DFT results

A neutral Ga antisite on the Fe site (GaFe) (next to 6 Co and 2 Fe) in Fe3Co3Ga2 (Pmmm, orthorhombic) (32-atom supercell, referenced to the pure elements) was studied in DFT-r2SCAN, where its energy of formation equals 0.22 eV.
A neutral Sb vacancy defect (VSb) (site 2 of 3) in Ga6PAs2Sb3 (Cm, monoclinic) (36-atom supercell, referenced to the pure elements) was studied in BEEF-vdW (remark: doubtful: it includes the strain energy of another functional's geometry), where its energy of formation equals 1.70 eV.
In2Al2PAs3 (P-4m2, tetragonal) was studied in GW (G0W0 from HSE06), where its theoretical band gap Eg equals 1.89 eV.
Within r²SCAN+SOC, YZrB4 (P6/mmm) is found to have a density of electronic states g(E) within roughly 0.4 eV on either side of the Fermi level of 0.222 states/eV per atom.
The (100) surface of Hf5TiN5 (C2/m) (14.1 Å film) was studied in optB88-vdW (remark: doubtful: it includes the strain energy of another functional's geometry), where its specific surface energy equals 3.15 J/m^2.
Within DFT-PBEsol, a Ga-on-Sn substitution (GaSn) in PdAu2Sn3 (R-3c, rhombohedral) (16.7% Ga doping) is found to have a density of electronic states g(E) within roughly 0.4 eV on either side of the Fermi level of 0.372 states/eV per atom.
A neutral Mg vacancy defect (VMg) in BaCaMgZn (F-43m, cubic) (32-atom host supercell) was studied in optB88-vdW, where its density of electronic states g(E) within roughly 0.4 eV on either side of the Fermi level equals 0.855 states/eV per atom.
A neutral Sb vacancy defect (VSb) in Ca3SbBr3 (Pm-3m, cubic) (28-atom host supercell) was studied in DFT-PBEsol, where its theoretical largest eigenvalue gap in the neighborhood of the Fermi level equals 1.007 eV and its theoretical ε(lowest unoccupied) − ε(highest occupied) equals 0.000 eV.